First-principles data

formula, case, method, remark, result
HBr adsorbed on Si-terminated C54-TiSi2(111) precovered with 18.4 Si per nm², 1.36 nm² cell, rev-vdW-DF2, the surface itself rearranges; the layer rearranges into a lower form than its reference; an adsorbed state may be short-lived; the layer is metastable, net adsorbate charge (Bader partitioning of the electron density) -0.13 e; ΔΦ (after minus before adsorption) 0.24 eV; highest harmonic vibrational frequency of the adsorbate 1637 cm⁻¹
TaN(001)/Pca2_1-Hf0.5Zr0.5O2(001)/TaN(001) capacitor under short-circuit boundary conditions, "8 cation planes thick, ordered alloy, rock-salt TaN strained to fit the film, abrupt single-domain model, polarization counted from cubic fluorite, at the interface that the polarization points toward", r2SCAN+rVV10, not checked against measurements; the electrode is strained by up to 6.9%, "N_contacts/A for O(film)–Ta(electrode) 7.6 per nm²; minimum d(O–Ta) across the interface (film O, electrode Ta) 2.03 Å; mean contact distance between the film's oxygen and the electrode's tantalum atoms 2.06 Å; N_contacts/A for Zr(film)–N(electrode) 3.8 per nm²; minimum d(Zr–N) across the interface (film Zr, electrode N) 2.27 Å; mean contact distance between the film's zirconium and the electrode's nitrogen atoms 2.37 Å"